Calculated properties

Calculations on TiTaC$_2$ (titanium tantalum carbide) [P4/mmm] with r²SCAN yield a linear thermal expansion coefficient α$_a$ at 300 K of 5.8 ppm/°C, a coefficient of linear thermal expansion (CLTE) parallel to b at 300 K of 5.8 ppm/°C and a lattice thermal expansion coefficient (1/c)(dc/dT) at 300 K of 5.6 ppm/°C.
With r²SCAN, we obtain for Hf$_3$AlN (hafnium aluminum nitride) [Cmcm] a linear thermal expansion coefficient α$_a$ at 300 K of 4.2 ppm/°C, a coefficient of linear thermal expansion (CLTE) parallel to b at 300 K of 9.6 ppm/°C and a lattice thermal expansion coefficient (1/c)(dc/dT) at 300 K of 6.8 ppm/°C.
With r²SCAN, we obtain for V$_5$Sb$_4$ (vanadium antimonide) [I4/m] a linear thermal expansion coefficient α$_a$ at 300 K of 7.7 ppm/°C, a coefficient of linear thermal expansion (CLTE) parallel to b at 300 K of 7.7 ppm/°C and a lattice thermal expansion coefficient (1/c)(dc/dT) at 300 K of 18.7 ppm/°C.
Calculations on post-perovskite calcium iridate with r²SCAN yield a linear thermal expansion coefficient α$_a$ at 300 K of 5.4 ppm/°C, a coefficient of linear thermal expansion (CLTE) parallel to b at 300 K of 11.7 ppm/°C and a lattice thermal expansion coefficient (1/c)(dc/dT) at 300 K of 6.9 ppm/°C.
Calculations on Ag$_2$Al$_2$Se$_3$S [C2] with r²SCAN yield a linear thermal expansion coefficient α$_a$ at 300 K of -2.0 ppm/°C, a coefficient of linear thermal expansion (CLTE) parallel to b at 300 K of 16.0 ppm/°C and a lattice thermal expansion coefficient (1/c)(dc/dT) at 300 K of 9.6 ppm/°C.
With r²SCAN, we obtain for the Ti-Pd compound Ti$_2$Pd$_3$ [Cmcm] a linear thermal expansion coefficient α$_a$ at 300 K of 28.0 ppm/°C, a coefficient of linear thermal expansion (CLTE) parallel to b at 300 K of -11.5 ppm/°C and a lattice thermal expansion coefficient (1/c)(dc/dT) at 300 K of 18.6 ppm/°C.
With r²SCAN, we obtain for tetragonal BaO2 [I4/mmm] a linear thermal expansion coefficient α$_a$ at 300 K of 32.0 ppm/°C, a coefficient of linear thermal expansion (CLTE) parallel to b at 300 K of 32.0 ppm/°C and a lattice thermal expansion coefficient (1/c)(dc/dT) at 300 K of 7.5 ppm/°C.
Calculations on BaAu$_2$O$_4$ (barium gold oxide) [I4$_1$/a] with r²SCAN yield a linear thermal expansion coefficient α$_a$ at 300 K of 10.4 ppm/°C, a coefficient of linear thermal expansion (CLTE) parallel to b at 300 K of 10.4 ppm/°C and a lattice thermal expansion coefficient (1/c)(dc/dT) at 300 K of 3.0 ppm/°C.